DFT results

compound  symmetry  system  theory  remark  result
orthorhombic YF₃  -  -  DFT-r2SCAN  -  modulus of rigidity 56 GPa; elastic modulus (E) 145 GPa
triclinic CuZr₂O₅  P-1, No. 2  -  r²SCAN+U+rVV10  -  calculated density 5.91 g/cm^3; ΔE vs. competing phases 64 meV per atom
hexagonal ScHfN₂  P6₃/mmc, No. 194  -  DFT-r2SCAN  the magnetic order is undecided  total magnetic moment per atom 0.05 Bohr magnetons per atom
tetragonal Hf₃SeS  I4mm, No. 107  -  r²SCAN+rVV10  -  heat of formation -1.19 eV/atom
tetragonal Nd₂MgAg₂  P4/mbm, No. 127  -  DFT-r2SCAN  -  heat of formation -0.27 eV/atom
monoclinic La₃Zn₃As₃N₂  P2₁/m, No. 11  (1 0 1) slab  r²SCAN+rVV10  -  VBM depth below vacuum 3.70 eV
monoclinic LiCa₇Mg₁₆F₄₈  P2, No. 3  -  DFT-r2SCAN  -  heat of formation -3.82 eV/atom
TiSnO3  P6322  -  r²SCAN+rVV10  -  calculated density 4.70 g/cm^3; ΔE vs. competing phases 27 meV per atom; cohesive energy 5.97 eV/atom
cubic Nb₃Al₂C  P4₁32, No. 213  (2 2 1) slab  DFT-r2SCAN  -  E_surf 2.43 J/m2
L12 Fe₃Al  -  -  DFT-r2SCAN  -  average volume per atom 12.1 Å³ per atom
trigonal HgAs₂O₆  P-31m, No. 162  -  DFT-HSE06  -  calculated VBM–CBM gap 2.61 eV
trigonal ScI₂  P-3m1, No. 164  -  r²SCAN+D4  -  calculated density 4.78 g/cm^3; ΔE vs. competing phases 25 meV per atom; density of states at the Fermi level 0.52 per eV per atom
tetragonal Sr₄PtBO₃N  P4/nmm, No. 129  (1 1 1) slab  r²SCAN+rVV10  -  E_surf 0.86 J/m2
NdNb3O9  Pna21  (010) surface  DFT-r2SCAN  -  E_surf 0.94 J/m2
tetragonal Pd₅AgBe₄  P4/mmm, No. 123  -  DFT-r2SCAN  -  heat of formation -0.51 eV/atom
cubic Ni₂TiGe  Fm-3m, No. 225  -  DFT-r2SCAN  -  calculated density 7.99 g/cm^3; ΔE vs. competing phases 93 meV per atom; cohesive energy 4.95 eV/atom; density of states at the Fermi level 0.53 per eV per atom
MgRh2IrGe2  Pnma  -  DFT-r2SCAN  -  total magnetic moment per atom 0.00 Bohr magnetons per atom
rhombohedral Pb₄TiIr₃O₁₄  R-3m, No. 166  (10-14) slab  DFT-r2SCAN  -  E_surf 1.14 J/m2
triclinic Zn₅OS₄  P1, No. 1  -  DFT-r2SCAN  -  calculated VBM–CBM gap 1.99 eV
rhombohedral Y₄ThN₅  R-3m, No. 166  -  DFT-r2SCAN  -  heat of formation -1.90 eV/atom
rhombohedral Zn₅In₄N₆  R-3m, No. 166  -  DFT-HSE06  -  calculated VBM–CBM gap 0.81 eV
monoclinic LiSrLaTeO₆  Pc, No. 7  -  DFT-r2SCAN  -  total magnetic moment per atom 0.00 Bohr magnetons per atom
monoclinic ScHf₈TiN₁₂  Cm, No. 8  (2 0 5) slab  DFT-r2SCAN  -  E_surf 1.98 J/m2
orthorhombic NiSeO₄  Cmcm, No. 63  -  r²SCAN+rVV10  -  total magnetic moment per atom 0.00 Bohr magnetons per atom
monoclinic LiV₃O₈  P2₁/m, No. 11  (1 0 0) slab  G0W0@r²SCAN, with the vacuum from r²SCAN  -  G0W0 ionization potential 7.97 eV; electron affinity χ at the G_0W_0 level 4.97 eV
trigonal Ti₃C  P-3m1, No. 164  (10-12) slab  DFT-PBEsol  -  E_surf 2.26 J/m2
trigonal B₃S₄F  P3₁21, No. 152  -  DFT-r2SCAN  -  total magnetic moment per atom 0.00 Bohr magnetons per atom
tetragonal CaPdZnSi₂  I-4m2, No. 119  -  DFT-r2SCAN  -  modulus of rigidity 54 GPa; elastic modulus (E) 138 GPa
hexagonal SrLaMnAlO₆  P6₃/mmc, No. 194  -  r²SCAN+rVV10  -  average volume per atom 11.0 Å³ per atom
tetragonal SnSi₉  I-4, No. 82  -  DFT-HSE06  -  calculated VBM–CBM gap 1.11 eV
trigonal Sr₉Bi₂Te₆  P-31m, No. 162  -  r²SCAN+rVV10  -  heat of formation -1.69 eV/atom
monoclinic SiHSeF  Pm, No. 6  (1 0 -1) slab  r²SCAN+rVV10  -  E_surf 0.13 J/m2